[PBEsol (partly with r2SCAN force constants) + T-matrix and Boltzmann transport] IGZO (R3m), Ir atom occupying an In lattice site, ordered structure, neutral charge state, defect concentration 1×10²⁰ cm⁻³ (remark: the same calculation in r2SCAN missed its lab check; the real, disordered material conducts heat much less well): mean phonon-defect scattering rate from the mass change alone (0.5 THz) = 0.0082 ns⁻¹, mean phonon-defect scattering rate from the mass change alone (1 THz) = 0.15 ns⁻¹, mean phonon-defect scattering rate from the mass change alone (1.5 THz) = 1.0 ns⁻¹, mean phonon-defect scattering rate from the mass change alone (2 THz) = 16 ns⁻¹, mean phonon-defect scattering rate from the mass change alone (3 THz) = 18 ns⁻¹, mean phonon-defect scattering rate from the mass change alone (4 THz) = 23 ns⁻¹
[PBEsol (partly with r2SCAN force constants) + T-matrix and Boltzmann transport] beta-trisilicon tetranitride, Se atom occupying a N lattice site, N site at Wyckoff 2c (3-fold axis), q = -1, without phonon–carrier scattering, defect density 1e20 cm⁻³ (remark: the same calculation in r2SCAN missed its lab check on dopants that give free carriers; this method makes the pure crystal's conductivity far too high): mean phonon-defect scattering rate from the mass change alone (2 THz) = 1.1 ns⁻¹, mean phonon-defect scattering rate from the mass change alone (3 THz) = 8.6 ns⁻¹, mean phonon-defect scattering rate from the mass change alone (4 THz) = 52 ns⁻¹, mean phonon-defect scattering rate from the mass change alone (6 THz) = 110 ns⁻¹, mean phonon-defect scattering rate from the mass change alone (8 THz) = 60 ns⁻¹, mean phonon-defect scattering rate from the mass change alone (12 THz) = 54 ns⁻¹
[PBEsol (partly with r2SCAN force constants) + T-matrix and Boltzmann transport] β-gallium sesquioxide (C2/m), Rh atom occupying a Ga lattice site, octahedral Ga position, charge q = 0, defect density 1e20 cm⁻³ (remark: the same calculation in r2SCAN missed its lab check; the longest shear waves are probably too slow): mean phonon-defect scattering rate from the mass change alone (1 THz) = 0.022 ns⁻¹
[r2SCAN + T-matrix and Boltzmann transport] 4H-carborundum, Fe atom occupying a C lattice site, 4H polytype, quasi-cubic (k) C site, q = +1, 1 unpaired electron, Fe relaxed off-site into an interstitial-plus-vacancy-like configuration, no free-carrier scattering, 1×10²⁰ cm⁻³ (remark: this method missed its lab check on dopants that give free carriers; leaves out scattering by the defect's spin or reorientation): mean phonon-defect scattering rate from the mass change alone (2 THz) = 0.19 ns⁻¹, mean phonon-defect scattering rate from the mass change alone (3 THz) = 1.1 ns⁻¹, mean phonon-defect scattering rate from the mass change alone (4 THz) = 4.7 ns⁻¹, mean phonon-defect scattering rate from the mass change alone (6 THz) = 61 ns⁻¹, mean phonon-defect scattering rate from the mass change alone (8 THz) = 120 ns⁻¹, mean phonon-defect scattering rate from the mass change alone (12 THz) = 50 ns⁻¹
[r2SCAN + T-matrix and Boltzmann transport] bixbyite diindium trioxide (Ia-3), Cr atom occupying an In lattice site, C2 In site, q = 0, 3 unpaired spins, 1×10²⁰ defects/cm³ (remark: this method missed its lab check; leaves out scattering by the defect's spin or reorientation): mean phonon-defect scattering rate from the mass change alone (0.5 THz) = 0.0046 ns⁻¹, mean phonon-defect scattering rate from the mass change alone (1 THz) = 0.070 ns⁻¹, mean phonon-defect scattering rate from the mass change alone (1.5 THz) = 0.35 ns⁻¹, mean phonon-defect scattering rate from the mass change alone (2 THz) = 1.1 ns⁻¹, mean phonon-defect scattering rate from the mass change alone (3 THz) = 5.9 ns⁻¹, mean phonon-defect scattering rate from the mass change alone (4 THz) = 23 ns⁻¹
[HSE06 (partly with r2SCAN force constants) + T-matrix and Boltzmann transport] B4 zinc monoxide, N atom occupying an O lattice site, charge 0, 1 unpaired e⁻, defect conc. 1E20/cm³ (remark: the same calculation in r2SCAN missed its lab check; leaves out scattering by the defect's spin or reorientation; the change in the bonds probably reaches beyond the atoms calculated): mean phonon-defect scattering rate from the mass change alone (1.5 THz) = 0.00064 ns⁻¹, mean phonon-defect scattering rate from the mass change alone (2 THz) = 0.0019 ns⁻¹, mean phonon-defect scattering rate from the mass change alone (3 THz) = 0.014 ns⁻¹, mean phonon-defect scattering rate from the mass change alone (4 THz) = 0.015 ns⁻¹
[r2SCAN + T-matrix and Boltzmann transport] α-aluminum(III) oxide (R-3c), Bi atom occupying an Al lattice site, defects of charge +2 at 1 × 10²⁰ cm⁻³, no scattering by free electrons or holes (remark: this method missed its lab check on dopants that give free carriers): mean phonon-defect scattering rate from the mass change alone (2 THz) = 6.3 ns⁻¹, mean phonon-defect scattering rate from the mass change alone (3 THz) = 130 ns⁻¹, mean phonon-defect scattering rate from the mass change alone (4 THz) = 520 ns⁻¹, mean phonon-defect scattering rate from the mass change alone (6 THz) = 78 ns⁻¹, mean phonon-defect scattering rate from the mass change alone (8 THz) = 69 ns⁻¹, mean phonon-defect scattering rate from the mass change alone (12 THz) = 43 ns⁻¹